DFT results

With HSE06 on r2SCAN geometries, we obtain for an In atom (neighbours O at 2.03, 2.16, 2.28 and 2.40 Å; nearest metal Ga at 3.04 Å; 1.73 Å from the defect) with the most spin in its sphere at an O vacancy holding one H (charge 0; as H on metal; the missing O was bonded to 2 In and 1 Ga; nearest metals In at 1.7 Å, In at 2.0 Å, Ga at 2.2 Å, Zn at 3.4 Å and Zn at 3.5 Å) in a-In–Ga–Zn–O with cation ratio In:Ga:Zn = 1:3:2 (remark: a learned potential made the glass; this form is never the stable one in HSE06) a local s spin magnetization inside the PAW sphere of 0.167 electrons, a p-projected spin density integrated over the atomic PAW sphere of 0.087 electrons and an atomic d spin population ρ_d within the PAW radius of 0.005 electrons.

With HSE06 on r2SCAN geometries, we obtain for a Ga atom (bonded to 4 O; to 5 O without the defect; 2.54 Å from the defect) at an O vacancy (charge 0; the missing O was bonded to 1 In, 2 Ga and 1 Zn; nearest metals Ga at 1.7 Å, Zn at 1.8 Å, In at 2.4 Å, Ga at 2.5 Å and Ga at 3.4 Å) in reduced-density amorphous InGaZnO₄ (ρ = 5.53 g cm⁻³) (remark: such values missed their lab check; a learned potential made the glass) a ⁷¹Ga quadrupole coupling C_Q (eQV_zz/h) of 4.3 MHz.

With RPBE on r2SCAN geometries, we obtain for Al migration by the vacancy mechanism in Nb2N [P-31m] (on Nb's site, paired with a vacancy of Nb) (remark: not checked against measurements) a vacancy–solute binding energy, positive for attraction of 0.07 eV.

Calculations on Mo((CH₃)₃CN)(NH₃)* → Mo(NH₃)* + (CH₃)₃CN* on the Mo/N-terminated β-Mo₂N(001) surface with harmonic transition-state theory on RPBE//rev-vdW-DF2 (remark: the program warned about an electronic state; the barrier may be too low, as DFT didn't follow the whole path) yield a log10 k_fwd (s⁻¹) at 200 °C of 6.6, a log10 k_fwd (s⁻¹) at 300 °C of 7.9, a log10 k_fwd (s⁻¹) at 400 °C of 8.8 and a log10 of the site-normalized backward rate constant in s⁻¹ at unit coverages, 300 °C of 8.8.

Calculations on a Zn atom (bonded to 4 O; 3.13 Å from the defect) at interstitial H (charge -1; as H on metal; nearest metals Zn at 1.6 Å, Zn at 1.7 Å, Zn at 2.7 Å, Zn at 3.0 Å and Zn at 3.0 Å) in amorphous In-Ga-Zn oxide (In:Ga:Zn = 1:3:6) with r2SCAN meta-GGA (remark: not checked against measurements; a learned potential made the glass; usually not the lowest form at this charge; without the cell's charged background, about 0.2 eV higher per unit of positive charge; with the core hole its sign may differ) yield a Zn 1s binding energy shift in the initial-state approximation, relative to the Zn mean in the pristine film of -0.37 eV and a Zn 1s binding energy shift without final-state effects, relative to the same atom in the absence of the defect of 0.08 eV.

Calculations on cyclo[CH(SiI₃)CHCHCHCH]* → Cp(ads) + SiI₃* on the Si-terminated (111) surface of NiSi₂ with rev-vdW-DF2 (remark: a lower path, on which other bonds change too, may exist) yield a Si-C separation at the saddle point for the dissociating bond of 2.44 Å, an absolute value of the transition-state imaginary frequency, frozen slab of 59 cm^-1, a Bader charge on the adsorbate in the transition state (net) of -0.74 e and a zero-point energy contribution to the forward activation barrier of -0.05 eV.

Calculations on SiH2(NEt2)2 adsorbed on β-Si3N4(0001) with 6.0 NH2 and 6.0 NH per nm² (non-dissociative adsorption, θ = 0.67 nm⁻²) with r2SCAN+rVV10 (remark: not checked against measurements) yield an E_ad (negative values indicate attraction to the surface) of -0.74 eV.

Calculations on substitutional As at a site 3.8 Å below the Ir(100) surface with rev-vdW-DF2 (remark: this method missed its lab check on pure metals; the real surface reconstructs, unlike this one) yield a formation energy of substitutional As at the Ir site relative to AsH₃(g) − 3/2 H₂(g) and Ir(s) of 0.74 eV.

Calculations on the O atom (of those within 4 Å) whose 1s level changes most at interstitial H (charge -1) in a-In–Ga–Zn–O with cation ratio In:Ga:Zn = 2:1:1 with HSE06 on r2SCAN geometries (remark: such values missed their lab check; a learned potential made the glass; some sites include a lasting rearrangement of the glass; most sites probably have a lower form) yield a mean magnitude of the ¹⁷O quadrupolar coupling constant C_Q over 27 sites of 3.84 MHz, a smallest magnitude of C_Q = e²qQ/h for ¹⁷O among 27 sites of 1.39 MHz, a ¹⁷O C_Q magnitude (max of 27 sites) of 5.76 MHz, a 1σ width of the distribution of oxygen-17 quadrupolar coupling (C_Q) magnitudes over 27 sites of 1.33 MHz, a size of the quadrupole coupling C_Q of ¹⁷O (mean over the 3 sites where it's bonded to 2 In, 1 Ga and 1 Zn) of 2.18 MHz and a ¹⁷O C_Q magnitude (mean of the 5 sites with 2 In and 1 Zn neighbors) of 4.68 MHz.

With HSE06-D3(BJ)//r2SCAN+rVV10 with a ωB97M-V cluster correction, we obtain for the etch step (*O)3Si(CH3) + HF(g) → (*O)3SiF + CH4(g) (HF replacing CH3) on α-cristobalite SiO2(101) with 4.9 single silanols per nm² (1.63 nm² cell) (remark: r2SCAN+rVV10 missed its lab check on barriers) an activation barrier relative to the adsorbed reactants of 2.28 eV, an E_TS (relative to separated reactants) of 1.69 eV and a reverse activation barrier with respect to the adsorbed final state of 3.12 eV.

Calculations on Cu₅₀Si₅₀ (amorphous) (melt-quench model) with DFT (PBEsol) (remark: a learned potential made the glass) yield a gravimetric density of 5.47 g/cm3.

With ωB97M-V//ωB97X-D3(BJ), we obtain for the gas-phase dissociation InH2Et⁺ → InH2 + C2H5⁺ (remark: not checked against measurements) a dissociation energy at 0 K of 2.31 eV.

Calculations on an S atom (bonded to 2 O, and to Ni of the surface) of intact adsorbed SO2 on pristine NiAl (110) facet (coverage 1.08 × 10¹⁴ cm⁻²) with r2SCAN+rVV10 yield a d_min(S–O) of 1.58 Å, a maximum bond distance r_max(S–O) of 1.65 Å, a d(S–Ni_surf) of 2.15 Å and a vertical position with respect to the top non-H surface atom prior to adsorption of 1.8 Å.

With r2SCAN+rVV10, we obtain for a single Pt adatom on the Al(111) surface (adsorbed without reacting with the surface) (remark: this method missed its lab check) an energy required to remove the adatom from the surface to vacuum as a free atom of 6.42 eV.

Calculations on an ordered monolayer of the thiol C18H38S (R-SH → RS* + H*, R = octadecyl, H* on a surface anion) on bare wurtzite ZnO(10-10) (4.47 molecules per square nanometre, with 3 in the computational cell) with optB88-vdW on rev-vdW-DF2 geometries (remark: this kind of calculation missed its lab check; such changes were mostly too negative) yield a WF shift vs. uncoated substrate (flat-band vacuum-level step) of -0.62 eV.

Calculations on ZrCp(NMe2)3 adsorbed on Si(111), with one CH3 on each top Si atom (non-dissociative adsorption, θ = 0.87 nm⁻²) with r2SCAN+rVV10 yield a surface distortion energy of 0.00 eV, an adsorbate contribution to the deformation energy of 0.03 eV, an E_int between the deformed adsorbate and surface of -0.58 eV and a nonlocal vdW term of the adsorption energy of -0.48 eV.

Calculations on the reaction Ir(EtCp)(cod)* → Ir(cyclo[CCH2CH2CHCHCH2CH2CH])(EtCp)* + H* on Si-terminated IrSi(011) (axes b < a < c) (cod: 1,5-cyclooctadiene) with harmonic transition-state theory on optB88-vdW//rev-vdW-DF2 (remark: the same calculation in rev-vdW-DF2 missed its lab check on barriers; the barrier may be too low, as DFT didn't follow the whole path; the barrier may be far too high, as the path may not begin at the reactant's lowest pose) yield a log10 k_fwd (s⁻¹) at 200 °C of 9.7, a log10 k_fwd (s⁻¹) at 300 °C of 10.3, a log10 k_fwd (s⁻¹) at 400 °C of 10.7, a log10 of the site-normalized backward rate constant in s⁻¹ at unit coverages, 300 °C of 5.4 and a log₁₀ of the surface reaction probability per collision from the gas phase at 300 °C of 0.0.

With r2SCAN meta-GGA, we obtain for rock salt Al0.67Sc0.33N with O on 6.25% of the anion sites and compensating vacancies on 2.08% of the cation sites (stress-free, one quasi-random Al31Sc16N45O3 cell) (remark: the same calculation in HSE06 missed its lab check) a calculated band gap (counting any defect levels) of 1.76 eV.

With r2SCAN+rVV10, we obtain for monoclinic (P21/c) ZrO₂ where Gd occupies 3.12% of the cation sites and F occupies 1.56% of the anion sites (zero pressure, one Zr₃₁GdO₆₃F SQS) (remark: not checked against measurements) a Hill bulk modulus, B_H of 166 GPa and a G_H of 91 GPa.

With r2SCAN+rVV10, we obtain for Ru(EtCp)2 adsorbed on bare Ge(100), with buckled dimers (p(2×2)) (non-dissociative adsorption, θ = 0.78 nm⁻²) a Bader net charge on the adsorbed molecule or its fragments of 0.33 e and a shift in the local vacuum level above the surface upon adsorption of -1.58 eV.

With ωB97M-V//ωB97X-D3(BJ), we obtain for the gas-phase dissociative electron attachment e⁻ + Fe(CO)3(CNMe) → Fe(CO)2(CNMe)⁻ + CO (CNMe: methyl isocyanide) (remark: not checked against measurements; the double hybrid and the other functionals disagree; a ground state's spin is unsure; spin-contaminated) an E_th (thermochemical, 0 K) of 0.30 eV.

With r2SCAN+rVV10, we obtain for a shorted capacitor of polar (Pca21) HfO2 (001) between RuAl(110) electrodes (8 cation planes thick, CsCl-type RuAl strained to fit the film, abrupt single-domain model, polarization counted from cubic fluorite, planes counted from the interface that the polarization points away from) (remark: not checked against measurements) a DOS at the Fermi level in cation layer 1 of 0.062 per eV per cation, a DOS at the Fermi level in cation layer 2 of 0.0028 per eV per cation, a DOS at the Fermi level in cation layer 3 of 0.00019 per eV per cation, a DOS at the Fermi level in cation layer 4 of 1.7e-05 per eV per cation, a DOS at the Fermi level in cation layer 5 of 4.6e-05 per eV per cation and a DOS at the Fermi level in cation layer 6 of 0.00055 per eV per cation.

Calculations on dissociation of adsorbed SiHBr₂ into SiHBr* and Br* on Si-terminated NbSi₂(101̄2) with RPBE//rev-vdW-DF2 (remark: no saddle, as the path falls straight to the products) yield a forward barrier on the proposed reaction coordinate, measured from the adsorbed reactant of 0.10 eV.

Calculations on randomly placed Rh vacancies in rhodium silicide RhSi [Pnma] (c = 3.0/100 per lattice site, or 6% relative to Rh sites only) with DFT (PBEsol) yield a mass per unit volume of 7.79 g/cm3 and a ΔV/V_0 vs. the defect-free crystal with equal site count (uncertainty ≥ 0.5 percentage points) of -1.5 %.

Calculations on the dissociation of AsH₂(SiH₃)⁻ into AsH(SiH₃)⁻ and H in the gas phase with ωB97M-V//ωB97X-D3(BJ) (remark: not checked against measurements; the ion is at best metastable) yield a dissociation energy at 0 K of 0.91 eV.

Calculations on wurtzite ZnO with Li on 16.7% of the cation sites and Y on 16.7% of the cation sites (stress-free, one quasi-random Zn32Li8Y8O48 cell) with r2SCAN+rVV10 yield an average Born effective charge of Zn perpendicular to the c axis of 2.03 e, an average Born effective charge of Zn along the c axis of 2.07 e, an average Born effective charge of Li perpendicular to the c axis of 1.01 e, an average Born effective charge of Li along the c axis of 1.06 e, an average Born effective charge of Y perpendicular to the c axis of 3.46 e and an average Born effective charge of Y along the c axis of 3.71 e.

Calculations on the gas-phase reaction cyclo[CH2CH2CH2CH2CHCH] → cyclo[CCHCH2CH2CH2CH] + H2 with PBE0-D3(BJ) (remark: not checked against measurements) yield a ΔH_298K of reaction of 307.6 kJ mol⁻¹ and a reaction entropy at 298 K and 1 bar of 135 J/(mol K).

Calculations on the gas-phase dissociative electron attachment e⁻ + ZnO → Zn + O⁻ with PBE0-D3(BJ)//ωB97X-D3(BJ) (remark: not checked against measurements; the neutral has a lower form) yield an E_th (thermochemical, 0 K) of -0.17 eV.

Calculations on gaseous GaMeEt (name: ethyl(methyl)gallium) with binary-encounter-Bethe (BEB) theory on Hartree-Fock orbitals with an ωB97M-V threshold (remark: not checked against measurements) yield a peak total electron-impact ionisation cross-section of 12.1 Å² and an energy of the electron-impact ionisation cross-section maximum of 70 eV.

With ωB97X-D3(BJ), we obtain for gaseous GeFCl3⁻ (doublet, anion of: trichlorofluorogermane) a vibrational zero-point energy of 0.139 eV, a minimum harmonic frequency ω_min of 56 cm^-1 and a highest harmonic vibrational frequency of 645 cm^-1.

With G0W0@r2SCAN + r2SCAN relaxation energies, we obtain for the Pᵢ defect in ordered Hf₀.₅Zr₀.₅O₂ [P2₁] (chemically ordered alloy) (remark: a lower state may be missing; the host's gap may be too narrow; not converged with the cell's size; not checked against measurements) a (1+/1-) transition level above the valence band of 3.92 eV.

With r2SCAN+rVV10, we obtain for monoclinic (P21/c) Hf0.5Zr0.5O2 with Si on 3.12% of the cation sites and uncompensated vacancies on 3.12% of the O sites (stress-free, one quasi-random Zr16Hf15SiO62 cell) a mean Z* of Si of 3.22 e, a mean Z* of Hf of 5.32 e, a mean Z* of Zr of 5.10 e and a mean Z* of O of -2.65 e.